DFT results

* CuCd5O6 in P31m: MACE-MPA-0 (machine-learned potential) V/N 16.1 A^3/atom
* ordered MgSe0.5Te0.5 in R3m: r²SCAN+SOC V/N 29.9 A^3/atom
* Ni4GeSi3 in Pm, -0.8% uniaxial strain along [001]: GGA-PBE first-shell Si bond distance (max.) 2.758 Å, average lateral strain 0.253 %
* SrPtAs in P63/mmc, -2.4% uniaxial strain along [1-100]: PET-OMat-S (machine-learned potential) lowest zone-center optical phonon frequency (negative if imaginary) 46.02 1/cm